Calculated properties

crystal	symmetry	system	functional	remark	formation energy [eV/atom]
Hf2GeO6	P-3m1	-	DFT (PBE)	doubtful: it includes the strain energy of another functional's geometry	-2.58
Ba2AlTaO6	Fm-3m	-	DFT (PBEsol)	-	-3.08
zirconium titanium nitride ZrTiN2	P-6m2	-	MACE-MPA-0 (machine-learned potential)	-	-1.38
gold thallium oxide AuTlO2	P63/mmc	-	DFT (PBE)	doubtful	-0.43
L11 CuNi	-	-	r2SCAN meta-GGA	doubtful: it includes the strain energy of another functional's geometry	0.05
MoTaSe2S2	-	nanosheet	DFT (PBEsol)	-	-0.88
Li-La-Zn-Tl compound LiLa2ZnTl2	P-6m2	-	WC	doubtful: it includes the strain energy of another functional's geometry	-0.30
WMoP2I2	P-6m2	-	DFT-LDA	-	-0.13
Ti6TaVC4	Cm	-	SevenNet-0 (machine-learned potential)	-	-0.67
InNiSb	Pna21	-	DFT (PBE)	-	-0.08
tantalum niobium tungsten carbide TaNbWC3	Imm2	-	DFT (PBE)	doubtful: it includes the strain energy of another functional's geometry	-0.37
Sr3HfTi2O9	P4/mmm	-	TPSS	doubtful: it includes the strain energy of another functional's geometry	-3.27